* (001)-oriented platinum surface, 15.9 Å film: DFT (r2SCAN) density of states within about 0.2 eV of the Fermi level 1.871 states/eV per atom
* cubic Mn2RuGe (space group F-43m): vdW-DF (remark: doubtful) calculated band gap 0.00 eV